First-principles data

With rev-vdW-DF2//r²SCAN+rVV10, we obtain for the reaction Cu* + Cl* + 2 pyridine(g) → Cu vacancy + CuCl(py)2(g) (py = pyridine) at a top Cu atom (originally bonded to 3 Cl) on CuCl (110) (1.60 nm² cell) (remark: not checked against measurements; the whole slab distorted, so it may not be the real surface) a ΔE_overall per atom removed of 0.15 eV.

With RPBE//r²SCAN+rVV10, we obtain for the reaction Hf* + 4 F* + 3 HNMe2(g) → Hf vacancy + HfF(NMe2)3(g) + 3 HF(g) at a top Hf atom (originally bonded to 6 F) on HfF4 (-111) (1.78 nm² cell) (remark: r2SCAN+rVV10 missed its lab check on which materials etch) a ΔE_overall per atom removed of 4.92 eV.

With rev-vdW-DF2//r²SCAN+rVV10, we obtain for the reaction Hf* + 4 F* + 4 SiH4(g) → Hf vacancy + HfH4(g) + 4 SiH3F(g) at a top Hf atom (originally bonded to 6 F; already out on the surface, 6.3 Å from its lattice site) on fluorinated monoclinic HfO2(-111), with 18.3 F per nm² (in a rebuilt form of the surface, 1.31 nm² cell) (remark: r2SCAN+rVV10 missed its lab check on which materials etch; the last uptake includes an O atom's return to its site; the surface has many rebuilt forms, and lower ones may exist; the surface is metastable, as it has a lower form) a ΔE_overall per atom removed of 7.03 eV.

Calculations on the reaction Zr* + 4 F* + HI(g) → Zr vacancy + ZrF3I(g) + HF(g) at a top Zr atom (originally bonded to 6 F) on glassy ZrF4 (1.39 nm² cell) with r²SCAN+rVV10 (remark: this method missed its lab check on which materials etch; one site of one small amorphous model) yield a ΔE_overall per atom removed of 3.28 eV.

With ωB97M-V//r²SCAN+rVV10, we obtain for the reaction Al* + 3 F* + Hdmae(g) → AlF2(dmae)(g) + HF(g) (dmae = 2-dimethylaminoethoxide) at the added Al atom (originally bonded to 5 F) on α-AlF3(01-12) with a single AlF3 ad-unit (1.92 nm² cell) (remark: r2SCAN+rVV10 missed its lab check on which materials etch) a ΔE_overall per atom removed of 2.42 eV.